- gadolinium (space group R-3m): r²SCAN mean atoms-in-molecules (AIM) charge on Gd 0.00 e
- ScRu6Al5 (space group Immm): r²SCAN mean atoms-in-molecules (AIM) charge on Sc 1.51 e, mean atoms-in-molecules (AIM) charge on Ru -1.87 e, mean atoms-in-molecules (AIM) charge on Al 1.94 e
- Fr5CuPoO2 (space group P4/mmm): r2SCAN+rVV10 mean atoms-in-molecules (AIM) charge on Fr 0.74 e, mean atoms-in-molecules (AIM) charge on Cu 0.33 e, mean atoms-in-molecules (AIM) charge on Po -1.37 e, mean atoms-in-molecules (AIM) charge on O -1.34 e
- ordered TlBr0.4Cl0.6 (space group C2/m): r2SCAN+rVV10 mean atoms-in-molecules (AIM) charge on Tl 0.70 e, mean atoms-in-molecules (AIM) charge on Br -0.68 e, mean atoms-in-molecules (AIM) charge on Cl -0.71 e
- Ca2RhSnO6 (space group P21/c): r²SCAN mean atoms-in-molecules (AIM) charge on Ca 1.60 e, mean atoms-in-molecules (AIM) charge on Rh 1.64 e, mean atoms-in-molecules (AIM) charge on Sn 2.53 e, mean atoms-in-molecules (AIM) charge on O -1.23 e
- ZnMnRuO6 (space group P4_2nm): r2SCAN+U mean atoms-in-molecules (AIM) charge on Zn 1.47 e, mean atoms-in-molecules (AIM) charge on Mn 2.04 e, mean atoms-in-molecules (AIM) charge on Ru 2.25 e, mean atoms-in-molecules (AIM) charge on O -0.96 e
- C2H6N2O (space group P2_12_12_1): r2SCAN+rVV10 mean atoms-in-molecules (AIM) charge on C 0.60 e, mean atoms-in-molecules (AIM) charge on H 0.29 e, mean atoms-in-molecules (AIM) charge on O -0.85 e, mean atoms-in-molecules (AIM) charge on N -1.05 e
- Na2CeYO4 (space group P2/m): r2SCAN+U mean atoms-in-molecules (AIM) charge on Na 0.86 e, mean atoms-in-molecules (AIM) charge on Ce 1.99 e, mean atoms-in-molecules (AIM) charge on Y 2.16 e, mean atoms-in-molecules (AIM) charge on O -1.47 e
- Ti3MnFe4 (space group P4/mmm): r²SCAN mean atoms-in-molecules (AIM) charge on Ti 1.19 e, mean atoms-in-molecules (AIM) charge on Mn 0.15 e, mean atoms-in-molecules (AIM) charge on Fe -0.93 e
- Mg2In (space group Pmmn): r²SCAN mean atoms-in-molecules (AIM) charge on Mg 1.35 e, mean atoms-in-molecules (AIM) charge on In -2.70 e
- Ca3Hf2TaN6 (space group C2/m): r²SCAN mean atoms-in-molecules (AIM) charge on Ca 1.40 e, mean atoms-in-molecules (AIM) charge on Hf 2.32 e, mean atoms-in-molecules (AIM) charge on Ta 2.42 e, mean atoms-in-molecules (AIM) charge on N -1.88 e
- YPd4In2Ga (space group R-3m): r²SCAN mean atoms-in-molecules (AIM) charge on Y 1.74 e, mean atoms-in-molecules (AIM) charge on Pd -0.76 e, mean atoms-in-molecules (AIM) charge on In 0.39 e, mean atoms-in-molecules (AIM) charge on Ga 0.53 e